First-principles data

With DFT (r2SCAN), we obtain for barium copper sulfur fluoride (P4/nmm) an optical dielectric constant calculated with r2SCAN of 5.03.
With r2SCAN+rVV10, we obtain for CsZn4P3 (R-3m) a D_calc of 4.80 g/cm^3, a decomposition energy ΔEd (compound minus competing phases) of 31 meV atom⁻¹ and a cohesive energy of 2.65 eV per atom.
With hybrid DFT (HSE06), we obtain for Na3CuF4 (C2) a calculated band gap of 3.16 eV.
With rev-vdW-DF2, we obtain for TlTaBr6 (F-43m) a net magnetization of 0.00 μ_B/atom.
Calculations on Co2O(PO4) (Imma) with r2SCAN+U yield a volume per atom of 11.0 Å³ per atom.
With r2SCAN+rVV10, we obtain for Lu2HgS2F4 (P-3m1) an enthalpy of formation of -3.03 eV per atom.
Calculations on Mg2Rh3Bi (Immm) with DFT (r2SCAN) yield an enthalpy of formation of -0.42 eV per atom.
With DFT (r2SCAN), we obtain for Mo2GaC MAX phase a volume per atom of 13.3 Å³ per atom.
Calculations on LiSc3Mg3Si2 (P-62m) with DFT (PBE) yield an enthalpy of formation of -0.35 eV per atom.
With DFT (r2SCAN), we obtain for RbAuS (Cmcm) a D_calc of 5.75 g/cm^3, a decomposition energy ΔEd (compound minus competing phases) of -27 meV atom⁻¹ and a cohesive energy of 3.26 eV per atom.
Calculations on NaCrTi3O8 (Cm) with r2SCAN+U yield a calculated smallest valence-to-conduction band separation at the same k-point of 2.11 eV.
Calculations on Cs4Rb3Ni2F11 (I4mm) with r2SCAN+U yield a calculated band gap of 4.99 eV.
Calculations on spinel ZnCo2S4 with DFT (r2SCAN) yield a D_calc of 4.70 g/cm^3, a decomposition energy ΔEd (compound minus competing phases) of 6 meV atom⁻¹ and a cohesive energy of 3.87 eV per atom.
With DFT (PBE), we obtain for tungsten(VI) dichloride dioxide (Fmm2) a net magnetization of 0.00 μ_B/atom.
Calculations on La3Al2Ge2 (Immm) with DFT (r2SCAN) yield an enthalpy of formation of -0.81 eV per atom.
With DFT (r2SCAN), we obtain for ThNiP (P-6m2) an enthalpy of formation of -1.28 eV per atom.
Calculations on CaNi5As3 (Cmcm) with DFT (r2SCAN) yield an enthalpy of formation of -0.54 eV per atom.
With r2SCAN+DMFT on the frontier bands at 600 K, paramagnetic, we obtain for Rb2VCl6 (I4/mmm) (bands: r2scan, kelvin: 600) a paramagnetic DMFT energy gap in a low-energy model of the frontier bands of 3.1 eV and a long-lived local moment along one axis from paramagnetic DMFT on the frontier bands of 1 μB.
With r2SCAN+rVV10, we obtain for RbBiP2S6 (P21) a D_calc of 3.66 g/cm^3 and a cohesive energy of 3.53 eV per atom.
Calculations on Tl2PtF6 (P-3m1) with hybrid DFT (HSE06) yield a net magnetization of 0.00 μ_B/atom.
Calculations on Hf3WOs4 (I4/mmm) with DFT (r2SCAN) yield a volume per atom of 16.5 Å³ per atom.
With DFT (r2SCAN), we obtain for Fe7Pd5 (P4/mmm) an enthalpy of formation of -0.09 eV per atom.
Calculations on Tl2AuNbO4 (Cm) with r2SCAN+rVV10 yield a net magnetization of 0.00 μ_B/atom.
Calculations on LiTaCo2H6 (Fm-3m) with DFT (r2SCAN) yield a largest atomic magnetic moment of 0.11 μB, a μ0M of 0.04 T, an abs((N_↑ − N_↓)/(N_↑ + N_↓)) at EF of 17 % and an energy of the lowest non-ferromagnetic order relative to the ferromagnetic state of 3 meV per magnetic atom.
Calculations on W3O4Cl8 (P1) with hybrid DFT (HSE06) yield a calculated smallest valence-to-conduction band separation at the same k-point of 1.34 eV.
Calculations on MnIrGe (Pnma) with DFT (r2SCAN) yield an enthalpy of formation of -0.41 eV per atom.
Calculations on Co2(PO4)F (I41/amd) (element: Co) with r2SCAN+U+V yield an average Hubbard interaction ⟨U⟩ by the linear-response (LR) method at the r2SCAN level of 7.03 eV and a mean linear-response V (metal–ligand, r2SCAN) of 1.00 eV.
With r2SCAN+U, we obtain for ScCrTi2O6 (P1) a largest atomic magnetic moment of 2.42 μB, a μ0M of 0.00 T and an energy of the lowest non-ferromagnetic order relative to the ferromagnetic state of -24 meV per magnetic atom.
Calculations on K2Tl8Se5 (P1) with r2SCAN+rVV10 yield a net magnetization of 0.00 μ_B/atom.
Calculations on Mn4Pt5Ga2 (P4mm) (double counting: fixed, kelvin: 600) with PBEsol+DMFT at 600 K with a fixed double counting yield a magnetic-ion contribution to the states at the poorer edge of the DMFT gap (0 if there is no gap or a wide band sets it) of 0.0 %.
With rev-vdW-DF2, we obtain for MoTe3 (Cmcm) an enthalpy of formation of -0.11 eV per atom.
Calculations on Mn3Fe2CoAs3 (Amm2) with DFT (PBE) yield a net magnetization of 1.34 μ_B/atom.